Simulation summary

Task: estimate the r2SCAN+rVV10 result for KNa<sub>2</sub>BiBr<sub>6</sub> (R3).
Answer: theoretical band gap 3.99 eV

Task: estimate the HSE06 result for KClO4 (Pnma).
Answer: theoretical band gap 8.00 eV
In experiments on KClO4 (Pnma), the band gap is 6.0 eV (approximate value).

Q: What does HSE06 give for C<sub>16</sub>H<sub>26</sub>Cu<sub>2</sub>N<sub>4</sub>O<sub>12</sub> (P-1)?
A: The theoretical band gap is 3.58 eV.

Task: estimate the r2SCAN+rVV10 result for SrCa<sub>2</sub>LaTe<sub>4</sub> (P2/m).
Answer: theoretical band gap 0.00 eV

Task: estimate the r2SCAN result for AcPO (Cmcm).
Answer: theoretical band gap 0.00 eV

Q: What does HSE06 give for Ta<sub>2</sub>Ru<sub>3</sub>Ge (P4/mmm)?
A: The theoretical band gap is 0.00 eV.

Task: estimate the HSE06 result for K2PCl5 (I4mm).
Answer: theoretical band gap 3.82 eV

Q: What does HSE06 give for C<sub>24</sub>H<sub>24</sub>N<sub>4</sub>O<sub>4</sub>Si (P-1)?
A: The theoretical band gap is 4.06 eV.

Q: What does HSE06 give for calcium tellurate (I4<sub>1</sub>/a)?
A: The theoretical band gap is 4.14 eV.

Task: estimate the r2SCAN result for Ag<sub>2</sub>ZrAl (Fm-3m).
Answer: theoretical band gap 0.00 eV

Q: What does HSE06 give for NH<sub>4</sub>Co(HCO<sub>2</sub>)Cl<sub>2</sub> (C2/c)?
A: The theoretical band gap is 4.48 eV.

Task: estimate the r2SCAN result for MgZr2Pd3 (P4/mmm).
Answer: theoretical band gap 0.00 eV

Q: What does HSE06 give for C<sub>11</sub>H<sub>10</sub>BF<sub>2</sub>IN<sub>2</sub> (P-1)?
A: The theoretical band gap is 2.35 eV.

Q: What does r2SCAN give for Eu<sub>2</sub>F<sub>5</sub> (C2/c)?
A: The theoretical band gap is 0.00 eV.

Q: What does HSE06 give for Ce<sub>5</sub>Zr<sub>2</sub>O<sub>12</sub> (C2/m)?
A: The theoretical band gap is 0.22 eV.

Q: What does HSE06 give for C<sub>5</sub>H<sub>13</sub>NO<sub>7</sub> (P2<sub>1</sub>)?
A: The theoretical band gap is 6.33 eV.